DFT results

crystal	space group	system	method	result
2H-WS$_2$	P6$_3$/mmc	(0001) biaxial strain, ε = -0.75%	vdW-DF	E$_{strain}$ 1.764 meV per atom; average in-plane stress (σ$_{xx}$ + σ$_{yy}$)/2 (tensile > 0) -1.922 GPa
rhombohedral Rb$_2$ZrCl$_6$	R-3	(11-20) biaxial strain, ε = +3.6%	PET-MAD-S 1.6+D3(BJ) (machine-learned potential)	E$_{strain}$ 5.178 meV per atom; average in-plane stress (σ$_{xx}$ + σ$_{yy}$)/2 (tensile > 0) 0.771 GPa
alpha-SrSiO$_3$	-	+1.6% biaxial strain in (100), no Poisson relaxation	DFT (r2SCAN)	E$_{strain}$ 4.544 meV per atom; average in-plane stress (σ$_{xx}$ + σ$_{yy}$)/2 (tensile > 0) 2.931 GPa
tetragonal MgCdZn$_2$S$_4$	P-42m	(001) biaxial strain, ε = +2%	DFT (r2SCAN)	E$_{strain}$ 3.654 meV per atom; average in-plane stress (σ$_{xx}$ + σ$_{yy}$)/2 (tensile > 0) 1.321 GPa
tetragonal La$_2$GeMoO$_8$	I-4	(001) biaxial strain, ε = +0.8%	DFT-PBEsol	E$_{strain}$ 1.208 meV per atom; average in-plane stress (σ$_{xx}$ + σ$_{yy}$)/2 (tensile > 0) 1.793 GPa
tetragonal MgZnTe$_2$	I-42d	(110) biaxial strain, ε = +1%	DFT-PBEsol	E$_{strain}$ 1.326 meV per atom; average in-plane stress (σ$_{xx}$ + σ$_{yy}$)/2 (tensile > 0) 0.695 GPa
antifluorite Mg$_2$C	-	+3% biaxial strain in (001), no Poisson relaxation	vdW-DF-cx	E$_{strain}$ 19.72 meV per atom; average in-plane stress (σ$_{xx}$ + σ$_{yy}$)/2 (tensile > 0) 7.010 GPa
Ge3Si	P3m1	+2% biaxial strain in the (0001) plane	DFT-PBEsol	E$_{strain}$ 9.650 meV per atom; average in-plane stress (σ$_{xx}$ + σ$_{yy}$)/2 (tensile > 0) 3.326 GPa
trigonal ZrSnPtS$_6$	P3m1	+1.5% [1-100]/[0001] shear strain	rVV10	E$_{strain}$ 0.180 meV per atom; shear stress σ$_s$ 0.168 GPa
BaAl2Se2Te2	Cccm	-2% uniaxial strain along [100]	PET-OMAD-S (machine-learned potential)	E$_{strain}$ 2.240 meV per atom; σ (uniaxial, tension positive) -1.127 GPa
rhombohedral PdPtH$_6$	R-3	(10-10) biaxial strain, ε = -0.8%	SevenNet-l3i5 (machine-learned potential)	E$_{strain}$ 0.075 meV per atom; average in-plane stress (σ$_{xx}$ + σ$_{yy}$)/2 (tensile > 0) -0.252 GPa
Mg2Zn3O5	I4/mmm	+3% biaxial strain in the (001) plane, other dimensions held	rigid-ion Morse (force field)	E$_{strain}$ 19.09 meV per atom; average in-plane stress (σ$_{xx}$ + σ$_{yy}$)/2 (tensile > 0) 10.01 GPa
Pd	-	+1.6% [111] uniaxial strain	EAM (force field)	E$_{strain}$ 2.032 meV per atom; σ (uniaxial, tension positive) 2.773 GPa
cubic Sr$_2$AlNbO$_6$	Fm-3m	(001) biaxial strain, ε = -1%	MACE-MPA-0 (machine-learned potential)	E$_{strain}$ 2.390 meV per atom; average in-plane stress (σ$_{xx}$ + σ$_{yy}$)/2 (tensile > 0) -3.206 GPa
alpha-TiPt	-	(001) biaxial strain, ε = -2%	EAM (force field)	E$_{strain}$ 8.415 meV per atom; average in-plane stress (σ$_{xx}$ + σ$_{yy}$)/2 (tensile > 0) -4.166 GPa
rhombohedral CdHfN$_2$	R-3m	(0001) biaxial strain, ε = -1.6%	SCAN+rVV10	E$_{strain}$ 9.826 meV per atom; average in-plane stress (σ$_{xx}$ + σ$_{yy}$)/2 (tensile > 0) -7.756 GPa
rhombohedral In$_5$Ga$_2$Sb$_3$As$_4$	R3m	-3.6% [0001] uniaxial strain	BEEF-vdW	E$_{strain}$ 9.607 meV per atom; σ (uniaxial, tension positive) -2.647 GPa
zinc-blende AlP	-	+3% biaxial strain in (111), no Poisson relaxation	WC	E$_{strain}$ 22.96 meV per atom; average in-plane stress (σ$_{xx}$ + σ$_{yy}$)/2 (tensile > 0) 5.595 GPa
monoclinic Cu$_2$ZnSiSSe$_3$	Cm	(001) biaxial strain, ε = +0.8%	DFT (r2SCAN)	E$_{strain}$ 0.738 meV per atom; average in-plane stress (σ$_{xx}$ + σ$_{yy}$)/2 (tensile > 0) 0.722 GPa
CuAu-ordered CuInS2	P-4m2	+3% biaxial strain in the (110) plane	BEEF-vdW	E$_{strain}$ 7.259 meV per atom; average in-plane stress (σ$_{xx}$ + σ$_{yy}$)/2 (tensile > 0) 1.752 GPa
rock-salt BaO	Fm-3m	-1% biaxial strain in the (001) plane	DFT-PBEsol	E$_{strain}$ 2.243 meV per atom; average in-plane stress (σ$_{xx}$ + σ$_{yy}$)/2 (tensile > 0) -1.635 GPa
Ga2MoWO8F2	P-4m2	-0.8% uniaxial strain along [100]	DFT-PBEsol	E$_{strain}$ 0.476 meV per atom; σ (uniaxial, tension positive) -1.446 GPa
ZrAl3-type Pd3In	I4/mmm	+2% biaxial strain in the (100) plane, other dimensions held	DFT-PBEsol	E$_{strain}$ 13.70 meV per atom; average in-plane stress (σ$_{xx}$ + σ$_{yy}$)/2 (tensile > 0) 6.652 GPa
Ba2Cu2Cd2S5	C2/m	+2% uniaxial strain along [001]	PET-OMAD-S+D3(BJ) (machine-learned potential)	E$_{strain}$ 2.000 meV per atom; σ (uniaxial, tension positive) 1.434 GPa